{"compound": "CaAg5F8", "space_group": "I-4", "system": "Au_Ag (4-fold site), 1 of 10 replaced", "method": "DFT (PBEsol)", "ΔE_sub [eV]": 0.95}
{"compound": "MgCr4S8", "space_group": "R-3m", "system": "Fe_Cr (site 2 of 2), 1 of 8 replaced", "method": "r2SCAN+rVV10", "ΔE_sub [eV]": 1.34}
{"compound": "Mg2SnSiAs4", "space_group": "I-4", "system": "In_Mg (site 2 of 2), 1 of 10 replaced", "method": "r2SCAN+D3(BJ)-ATM", "ΔE_sub [eV]": 1.72}
{"compound": "Ti2FePtSb2", "space_group": "Fdd2", "system": "As_Sb, 1 of 8 replaced", "method": "r2SCAN meta-GGA", "ΔE_sub [eV]": -0.14}
{"compound": "Rh7Ga", "space_group": "Fm-3m", "system": "Si_Ga, 1 of 4 replaced", "method": "HSE06 hybrid DFT", "ΔE_sub [eV]": -0.29}
{"compound": "HgZnTe2", "space_group": "P3m1", "system": "Cl substituting for Te (next to 4 Hg), 1 in 16", "method": "HSE06 hybrid DFT", "ΔE_sub [eV]": 0.47}
{"compound": "kesterite Cu2ZnGeS4", "space_group": "I-4", "system": "Ta_Cu (site 1 of 2), 1 of 10 replaced", "method": "r2SCAN meta-GGA", "ΔE_sub [eV]": 2.26}
{"compound": "Ti6PdIn", "space_group": "Pm-3", "system": "Co_Pd, 1 of 4 replaced", "method": "MACE-MPA-0 (machine-learned potential)", "ΔE_sub [eV]": 0.91}
{"compound": "SrLaGa2", "space_group": "P-1", "system": "Ge_Ga (8-fold site), 1 of 16 replaced", "method": "AM05", "remark": "doubtful: it includes the strain energy of another functional's geometry", "ΔE_sub [eV]": -0.60}
{"compound": "Cd2HgZn3Se6", "space_group": "Cm", "system": "Cl_Se (next to 1 Cd, 2 Hg and 1 Zn), 1 of 18 replaced", "method": "r2SCAN meta-GGA", "ΔE_sub [eV]": 0.42}
{"compound": "monoclinic ZrO2", "space_group": "P21/c", "system": "Ge substituting for O (3-fold site), 1 in 16", "method": "HSE06 hybrid DFT", "ΔE_sub [eV]": 9.94}
{"compound": "ordered Sn0.0625Ge0.375Si0.5625", "space_group": "Pm", "system": "P_Si (site 1 of 9), 1 of 18 replaced", "method": "DFT (PBEsol)", "ΔE_sub [eV]": 0.23}